Simulation summary

| compound | symmetry | case | functional | remark | result |
|---|---|---|---|---|---|
| trigonal BaMg₂Sb₂ | P3̄m1, no. 164 | - | DFT (PBEsol) | - | formation energy -0.78 eV per atom |
| tetragonal zirconium monosulfide | P4/nmm, no. 129 | +2.25% shear strain between [100] and [001] | DFT (PBE) | doubtful: the cells may differ in a second way, such as a distortion that only some of them made, so their differences needn't come from the stated change | density of states within about 0.2 eV of the Fermi level 0.578 states/eV per atom; mean Fermi velocity 4.414 10⁵ m/s; energy relative to the unstrained cell -1.559 meV/atom; shear stress 0.109 GPa |
| SrPd2Si2 | I4/mmm | - | rSCAN | - | volume 18.5 Å³ per atom |
| defect chalcopyrite HgAl₂Te₄ | - | - | HSE06@PBE | - | calculated band gap 1.83 eV |